{"formula": "amorphous In-Ga-Zn oxide (In:Ga:Zn = 5:1:3)", "case": "O atom (bonded to 2 In, 1 Ga and 1 Zn at 1.95 to 2.34 Å), defect-free, quenched sample 4", "xc": "DFT-r2SCAN", "remark": "such values missed their lab check; a learned potential made the glass", "NQCC C_Q for ¹⁷O [MHz]": -2.02, "asymmetry parameter η of the electric field gradient tensor": 0.40}
{"formula": "α-cristobalite SiO2(101) with 4.9 single silanols per nm²", "case": "reaction O-SiH3* + O3 → O-SiH2(OOOH)* (oxidant's insertion; following O-H* + SiH3(NiPr2) → O-SiH3* + HNiPr2; the grafted Si is bonded to one O of the surface), 1.63 nm² cell", "xc": "rev-vdW-DF2//r²SCAN+rVV10", "remark": "not checked against measurements; one determinant describes ozone poorly", "activation energy from the adsorbed state [eV]": 0.33, "transition-state energy relative to the separated reactants [eV]": 0.07, "ΔE‡_rev [eV]": 3.68, "effective energy barrier (largest climb from any state to any later state on the path) [eV]": 0.33}
{"formula": "rhombohedral InGaZnO₄ (R3m) with Ge substituting for 25% of the Zn (3.1×10²¹ dopants per cm³)", "case": "Ga and Zn on separate crystal planes, periodically arranged neutral dopants, cell fixed to the undoped r2SCAN one, spin-orbit interaction omitted", "xc": "TASK on r²SCAN geometries", "remark": "not checked against measurements", "height of the Fermi level above the conduction band bottom in the undoped crystal with the same free-electron density and a uniform neutralising background [eV]": 2.687}
{"formula": "amorphous gallium-zinc oxide (5:1 Ga:Zn)", "case": "Ga atom (with a share of the trapped electrons; neighbours O at 1.90, 1.98 and 1.98 Å; nearest metal Ga at 2.58 Å; 1.62 Å from the defect) at an O vacancy (charge 0; the missing O was bonded to 2 Ga and 1 Zn; nearest metals Ga at 1.6 Å, Ga at 1.8 Å, Zn at 2.5 Å, Ga at 3.0 Å and Ga at 3.3 Å)", "xc": "LAK ΔSCF on r²SCAN geometries", "remark": "not checked against measurements; a learned potential made the glass", "ΔEB(Ga 2p) with respect to the pristine-film Ga average [eV]": -0.17}